DFT-PBEsol gives the O-doped (202̄1)[12̄10] symmetric tilt grain boundary in hcp Ru (1.39 solutes per nm² of boundary) (remark: the same calculation in r2SCAN missed its lab check) a segregation energy from its most stable site in bulk Ru (negative if bound) (most stable site) of -1.30 eV.

DFT-PBEsol gives interstitial Mn in 3C-SiC [F-43m] (in the lowest form on its migration path) (remark: not checked against measurements) a relaxation volume (charge +2, Fermi level at the valence band top) of 11.1 Å³ and a relaxation volume (charge +2, Fermi level at the conduction band bottom) of 9.8 Å³.